Simulation summary

HI/Pt(111) by detailed balance with unit sticking on r2SCAN+rVV10//rev-vdW-DF2 (remark: the same calculation in rev-vdW-DF2 missed its lab check on binding energies; some starts fell apart, so it may be short-lived) => log10 k_des (s⁻¹) at 200 °C 5.6, log10 k_des (s⁻¹) at 300 °C 7.1, log10 k_des (s⁻¹) at 400 °C 8.1
I2 adsorbed on Al-terminated D023-ZrAl3(110) by detailed balance with unit sticking on rev-vdW-DF2 (remark: this method missed its lab check on binding energies; some starts fell apart, so it may be short-lived) => log10 k_des (s⁻¹) at 200 °C -0.5, log10 k_des (s⁻¹) at 300 °C 2.3, log10 k_des (s⁻¹) at 400 °C 4.1